Calculated properties

At the r2SCAN+rVV10 level, a 2-atom Ru cluster on the bare m-ZrO2(-111) surface (putative global minimum, unreacted with the surface) (remark: this method missed its lab check) shows an energy per atom relative to the bulk metal of 3.24 eV and a binding energy per atom against free atoms (positive if bound) of 3.43 eV. At the r2SCAN+rVV10 level, a 2-atom Pt cluster on Si(111), with one CH3 on each top Si atom (lowest form found, unreacted with the surface) (remark: this method missed its lab check; rests on an intact structure that is metastable against reacting with the surface) shows an energy per atom relative to the bulk metal of 3.73 eV and a binding energy per atom against free atoms (positive if bound) of 2.38 eV. According to r2SCAN+rVV10, iridium cluster (n = 4) on a monolayer MoSe2 support (putative global minimum, unreacted with the surface) (remark: this method missed its lab check) has an energy per atom relative to the bulk metal of 3.33 eV and a binding energy per atom against free atoms (positive if bound) of 4.25 eV. At the RPBE level, a supported Pd_5 cluster on bare WC(0001), W-terminated (putative global minimum, unreacted with the surface) (remark: the same calculation in r2SCAN+rVV10 missed its lab check; a larger cell may hold a lower, longer shape; this method wrongly makes the bulk metal magnetic) shows an energy per atom relative to the bulk metal of -0.73 eV. According to GGA-PBEsol, a supported Co_2 cluster on bare TiN(111), Ti-terminated (putative global minimum, unreacted with the surface) (remark: the same calculation in r2SCAN+rVV10 missed its lab check; includes a change of the slab's own moment; the slab's magnetism may be an artefact; its magnetic state differs between methods) has an energy per atom relative to the bulk metal of 0.57 eV and a binding energy per atom against free atoms (positive if bound) of 5.25 eV. At the r2SCAN+rVV10 level, Al3/MoS2 monolayer, freestanding, with 1 in 16 top S atoms vacant (putative global minimum, unreacted with the surface) (remark: this method missed its lab check; a much lower form may have been missed; the flat form isn't level) shows an energy per atom relative to the bulk metal of 0.76 eV and a binding energy per atom against free atoms (positive if bound) of 2.98 eV. At the GGA-PBEsol level, a 5-atom Ni cluster on bare monoclinic HfO2(-111) (lowest form found, unreacted with the surface) (remark: the same calculation in r2SCAN+rVV10 missed its lab check) shows an energy per atom relative to the bulk metal of 1.55 eV, a binding energy per atom against free atoms (positive if bound) of 3.91 eV and an energy to split into adsorbed clusters of 3 and 2 atoms of 2.48 eV. At the rev-vdW-DF2 level, Co_3 on unpassivated Ge(100) p(2×2) (buckled-dimer reconstruction) (lowest-energy configuration found, surface reaction allowed) (remark: the same calculation in r2SCAN+rVV10 missed its lab check; may include a change of the surface itself; an atom lies within the surface; it reacts with the surface, and a lower structure may well be missing) shows an energy per atom relative to the bulk metal of 0.55 eV and a binding energy per atom against free atoms (positive if bound) of 4.62 eV.